When Ho3AsSeS (C2/m) is calculated with r2SCAN+rVV10, the mass density is 8.43 g cm⁻³, the energy above the lowest-energy combination of other phases is 11 meV atom⁻¹ and the density of states at the Fermi level is 0.35 per eV per atom.